{"compound": "hydroxylated α-cristobalite SiO2(101) (single silanols, 4.9 OH/nm²)", "system": "band of the bend of OH bonded to Si (mixed with the Si-O stretch of OH bonded to Si; motion of the slab's own bonds; 3 modes per cell) at the reacting site before the step O-H* + Si(nPr)(OMe)3 → O-Si(nPr)(OMe)2* + MeOH, A_cell = 1.6 nm²", "method": "rev-vdW-DF2", "remark": "such values missed their lab check in r2SCAN+rVV10", "harmonic freq. (intensity-weighted avg.) [cm⁻¹]": 977}